With hybrid DFT (HSE06), we obtain for a (0001)-oriented surface of Lu$_2$O$_3$ (R-3c) (9.8 Å film) an ionization potential of 4.3 eV.
Calculations on Ta$_2$MgSe$_4$ (Pnnm) with PET-MAD-S 1.6+D3(BJ) (machine-learned potential) yield an E$_{form}$ of -1.1 eV per atom.
Calculations on the point defect $\mathrm{Si_{Bi}}$ in GeBiTe$_3$ (P2$_1$/m) (25% Si) with optB86b-vdW yield a mean density of states in a window of roughly ±0.4 eV centred on E$_F$ of 0.525 states/eV per atom.
Calculations on VAg$_3$Te$_4$ (P-43m) with DFT (PBEsol) yield a C$_{44}$ of 6.69 GPa and an isotropic Poisson ratio (VRH) of 0.324.
Calculations on AgZnPd$_{10}$ (C2/m) with MACE-MPA-0 (machine-learned potential) yield an atomic volume of 16 Å^3/atom.
With DFT (r2SCAN), we obtain for Sr2ScTiO6 (Fm-3m) a bulk elastic modulus of 159 GPa.
Calculations on a (100)-oriented surface of Hg$_2$Cd$_3$S$_4$Se (I-4m2) (6.3 Å film) with HISS yield a calculated bandgap energy of 2.2 eV.
Calculations on the point defect $\mathrm{Nb_{Ti}}$ in ε-Ti$_2$N (P4$_2$/mnm) (1 in 16) with DFT (PBEsol) yield a mean density of states in a window of roughly ±0.4 eV centred on E$_F$ of 0.496 states/eV per atom.
Calculations on a neutral Zn vacancy in Rb2CdZn2S4 (C2/m) (36-atom cell) with vdW-DF (remark: doubtful) yield a calculated max. energy gap near E$_F$ of 2.410 eV.
With TM, we obtain for the neutral point defect $\mathrm{Pt_{Si}}$ in Pt$_5$ScSi (P4/mmm) (28-atom cell, from the pure elements) (remark: doubtful: it includes the strain energy of another functional's geometry) an energy of formation of 4.3 eV.
Calculations on the neutral point defect $\mathrm{v_{Pt}}$ in PtRu$_6$ (C2/m) (35-atom cell) with DFT (r2SCAN) yield a mean density of states in a window of roughly ±0.4 eV centred on E$_F$ of 1.040 states/eV per atom.
Calculations on the (110) surface of Ba3O2 (I41md) (5.5 Å film) with hybrid DFT (HSE06) yield a calculated bandgap energy of 0.0 eV.
With DFT (LDA), we obtain for a two-dimensional structure of At an ionization potential of 6.1 eV.
With DFT (PBEsol), we obtain for Pt$_2$BaAsSb (P2$_1$/m) an atomic volume of 22 Å^3/atom.
With optB88-vdW, we obtain for a (11-20)-oriented surface of In$_5$Te$_2$Se$_2$S (R3m) (8.3 Å film) a mean density of states in a window of roughly ±0.2 eV centred on E$_F$ of 0.263 states/eV per atom.
With hybrid DFT (HSE06), we obtain for a (110)-oriented surface of AlBa$_2$ (C2/m) (8.8 Å film) a calculated bandgap energy of 0.0 eV.